Calculations on NiCoTiZrGe2 in No. 6 with r2SCAN-L (remark: doubtful: it includes the strain energy of another functional's geometry) yield an energy of mixing from Zr2CoNiGe2 and Ti2CoNiGe2 in the Pmc21 structure of 14.85 meV/atom.